Crystal & Space group & System & Method & Remark & Result \\
\hline
orthorhombic Ag$_{5}$CuSn$_{2}$ & Pmm2 & -1% (100) biaxial strain & PBEsol & - & average DOS within approximately ±0.2 eV of the Fermi level 0.254 states/eV per atom; E(ε) − E(0) 1.867 meV/atom; average in-plane normal stress (+ tensile, − compressive) -1.679 GPa \\
orthorhombic ordered W$_{0.5}$Mo$_{0.5}$Si$_{2}$ & Cmmm & -1.5% (100) biaxial strain & LDA & without LO-TO splitting & highest Γ-point phonon frequency 473 cm⁻¹ \\